{"formula": "Ru3CoNiAl5", "sg": "P4mm", "case": "(110) surface, 6.3 Å film", "xc": "BEEF-vdW", "E_vac − EF [eV]": 5.0}
{"formula": "lanthanum cobalt oxyphosphide", "case": "film, in (100) orientation,, approx. thickness 10 Å, Lu instead of the outermost La", "xc": "HSE06", "E_vac − EF [eV]": 4.4}
{"formula": "Nb5Ni", "case": "film, in (010) orientation,, approx. thickness: 13 Å, orientation: {110} (parent cubic basis)", "xc": "HISS+SOC", "E_vac − EF [eV]": 4.5}
{"formula": "Rh3In", "sg": "I4/mmm", "case": "(100) surface, 7.9 Å film", "xc": "HISS", "E_vac − EF [eV]": 4.9}
{"formula": "Mg2Rh3Si", "sg": "Cmmm", "case": "(010) surface, thickness t = 19.0 Å", "xc": "HSE06", "E_vac − EF [eV]": 4.4}
{"formula": "Co4PtNi", "sg": "Pmm2", "case": "(110) surface, thickness t = 6.2 Å", "xc": "HSE06", "E_vac − EF [eV]": 4.6}
{"formula": "PdZnIn4", "sg": "P4/mmm", "case": "(101) surface, thickness t = 11.1 Å", "xc": "PBEsol", "E_vac − EF [eV]": 4.1}
{"formula": "SrCaNb2O6", "sg": "I-42m", "case": "(100) surface, thickness t = 5.6 Å", "xc": "r²SCAN", "E_vac − EF [eV]": 2.8}
{"formula": "CaPd2Sn", "sg": "P63/mmc", "case": "(10-10) surface, 11.8 Å film", "xc": "r²SCAN", "E_vac − EF [eV]": 3.5}
{"formula": "HfZr5Ru4", "sg": "P4/mmm", "case": "(110) surface, thickness t = 4.6 Å", "xc": "PBEsol", "E_vac − EF [eV]": 4.0}
{"formula": "Ag4Zn5", "sg": "I4/mmm", "case": "(100) surface, thickness t = 16.5 Å", "xc": "PBEsol", "E_vac − EF [eV]": 4.3}
{"formula": "HfZrSeTe3", "sg": "Cm", "case": "two-dimensional structure, 1L nanosheet", "xc": "LDA", "remark": "doubtful", "E_vac − EF [eV]": 5.1}
{"formula": "SrAu2Al2", "case": "film, in (100) orientation,, about 9 Å thick, orientation given in the ordered crystal's axes, with indium in place of the outermost aluminum", "xc": "HISS+SOC", "E_vac − EF [eV]": 4.0}
{"formula": "Co3Ni", "sg": "I4/mmm", "case": "(100) surface, thickness t = 7.0 Å", "xc": "HSE06", "remark": "doubtful", "E_vac − EF [eV]": 4.4}
{"formula": "CaIr2SiGe", "sg": "P4/nmm", "case": "(100) surface, thickness t = 8.3 Å", "xc": "r²SCAN", "E_vac − EF [eV]": 4.1}
{"formula": "FePt5", "sg": "P4/mmm", "case": "(101) surface, 8.0 Å film", "xc": "LDA", "E_vac − EF [eV]": 5.6}
{"formula": "TiTa", "sg": "Cmmm", "case": "(100) surface, thickness t = 4.6 Å", "xc": "HSE06", "E_vac − EF [eV]": 4.5}
{"formula": "TiNb2CN2", "sg": "I4/mmm", "case": "(110) surface, 8.7 Å film", "xc": "EV93", "E_vac − EF [eV]": 2.5}
{"formula": "Sr2Ir", "case": "film, in (110) orientation,, approx. thickness 8 Å, Pt instead of the outermost Ir", "xc": "PBEsol+SOC", "E_vac − EF [eV]": 2.8}
{"formula": "Nb2Co3Sn", "case": "film, in (10-10) orientation,, about 9 Å thick, orientation given in the ordered crystal's axes, with nickel in place of the outermost cobalt", "xc": "HSE06", "E_vac − EF [eV]": 4.3}
{"formula": "PdAg2", "sg": "I4/mmm", "case": "(001) surface, thickness t = 5.9 Å", "xc": "r²SCAN+SOC", "remark": "doubtful", "E_vac − EF [eV]": 4.2}
{"formula": "ScAuZnAl", "case": "(110) film, about 9 Å thick, with Hg for the outermost Zn", "xc": "r²SCAN", "E_vac − EF [eV]": 4.2}
{"formula": "BaHfAs2", "sg": "R-3m", "case": "(11-20) surface, thickness t = 6.0 Å", "xc": "r²SCAN", "E_vac − EF [eV]": 3.4}
{"formula": "LaSn", "case": "(001) film, about 13 Å thick, with Eu for the outermost La", "xc": "r²SCAN", "E_vac − EF [eV]": 3.2}
{"formula": "SrNiAl2", "sg": "R3m", "case": "(11-20) surface, thickness t = 8.4 Å", "xc": "PBEsol", "E_vac − EF [eV]": 3.5}
{"formula": "InAl8", "sg": "I4/mmm", "case": "(001) surface, thickness t = 6.0 Å", "xc": "r²SCAN+SOC", "E_vac − EF [eV]": 4.5}
{"formula": "SrCo2Ga2", "sg": "P4/nmm", "case": "(100) surface, thickness t = 10.4 Å", "xc": "PBEsol", "E_vac − EF [eV]": 3.4}
{"formula": "La3Ti2N6", "sg": "I4/mmm", "case": "(101) surface, 7.7 Å film", "xc": "r²SCAN+SOC", "E_vac − EF [eV]": 4.1}
{"formula": "MnCo4Ni4", "sg": "I4/mmm", "case": "(100) surface, 11.1 Å film", "xc": "HSE06", "E_vac − EF [eV]": 3.9}
{"formula": "V7Pt", "sg": "I4/mmm", "case": "(100) surface, 10.5 Å film", "xc": "r²SCAN", "E_vac − EF [eV]": 4.8}
{"formula": "IrNiO4", "case": "film, in (010) orientation,, thickness ≈ 12 Å, indexed as {110} in the underlying tetragonal cell, C substituted for the outermost O", "xc": "HSE06", "remark": "doubtful", "E_vac − EF [eV]": 5.7}
{"formula": "Co3Al4", "sg": "R-3m", "case": "(0001) surface, 6.4 Å film", "xc": "HSE06", "remark": "doubtful", "E_vac − EF [eV]": 4.3}